Ca1 Cu2 Mg2 [#139] was studied in BEEF-vdW, where its calculated Eg equals 0.00 eV.